Simulation summary

gas-phase silylation Ti(N(CH3)2)3Cp + SiH4 → Ti(N(CH3)2)3(SiH3) + CpH
functional: r²SCAN-D4//ωB97X-D3(BJ)
remark: not checked against measurements
reaction enthalpy at 298 K: 133.9 kJ/mol

gas-phase reaction TiCl3(NEtMe) → TiCl3(NHMe) + C2H4
functional: r²SCAN-D4//PBE0-D3(BJ)
remark: not checked against measurements
reaction enthalpy at 298 K: 96.7 kJ/mol

gas-phase reaction SiI3OH → SiI2OH + I
functional: r²SCAN-D4//PBE0-D3(BJ)
remark: not checked against measurements
reaction enthalpy at 298 K: 271.5 kJ/mol

gas-phase reaction cyclo[CH(SiCl3)CHCHCHCH] → Cp + SiCl3
functional: r²SCAN+rVV10//PBE0-D3(BJ)
remark: not checked against measurements
reaction enthalpy at 298 K: 286.9 kJ/mol

the gas-phase reaction Ta(NMe2)5 + H2O → Ta(NMe2)4(OH) + HNMe2
functional: ωB97M-V//PBE0-D3(BJ)
remark: not checked against measurements
reaction enthalpy at 298 K: -48.4 kJ/mol
Gibbs energy of reaction at 298 K and 1 bar: -61 kJ/mol
Gibbs energy of reaction at 500 K and 1 bar: -69 kJ/mol
Gibbs energy of reaction at 700 K and 1 bar: -76 kJ/mol

gas-phase reaction SiMe3Cl + HF → SiMe2FCl + CH4
functional: PBE0-D3(BJ)
reaction enthalpy at 298 K: -135.8 kJ/mol
reaction entropy at 298 K and 1 bar: 5 J/(mol K)

gas-phase reaction Al(N(CH3)2)Cl2 → AlHCl2 + CH3NCH2
functional: r²SCAN-D4//PBE0-D3(BJ)
remark: not checked against measurements
reaction enthalpy at 298 K: 189.3 kJ/mol

gas-phase reaction TiCp(NMe2)3 + NH3 → TiCp(NH2)(NMe2)2 + HNMe2
functional: CCSD(T)//PBE0-D3(BJ)
remark: not checked against measurements
reaction enthalpy at 298 K: 6.9 kJ/mol